Calculated properties

* silicon, complex of a substitutional antimony atom and a substitutional carbon atom (Sb_Si–C_Si), charge 0, spin 1/2, about C3v symmetry, nucleus: Si with 4 Si at 2.35 to 2.37 Å, 5.63 Å from the atom with the most spin, mean of 3 alike: PBEsol on HSE06 geometries (remark: the isotropic part lacks core polarization) ²⁹Si isotropic hyperfine coupling constant -25.0 MHz, anisotropic ²⁹Si hyperfine constant b (A∥ = a + 2b) -0.67 MHz
* α-quartz SiO2 (P3221), C on O's site, charge 0, spin 1, about C1 symmetry, nucleus: Si with 3 O at 1.61 to 1.62 Å and 1 C at 1.79 Å, 1.79 Å from the atom with the most spin, the lower in isotropic coupling's size of 2 such: DD-PBE0 on HSE06 geometries (remark: the isotropic part lacks core polarization) ²⁹Si isotropic hyperfine coupling constant 31.8 MHz, anisotropic ²⁹Si hyperfine constant b (A∥ = a + 2b) 1.85 MHz